Computed values

According to ωB97X-D3(BJ), the homogeneous gas-phase abstraction Al(CH3CH(CH3)O)(CH3)2 + O ⟶ Al(CH3CH(CH2)O)(CH3)2 + OH has a q_Al (Hirshfeld, product 1) of 0.60 e, a length of the newly formed O–H bond in the second product of 0.98 Å, a Mayer bond order of the new O-H bond in the second product of 0.99 and a q(O) (Hirshfeld, second product) of -0.17 e.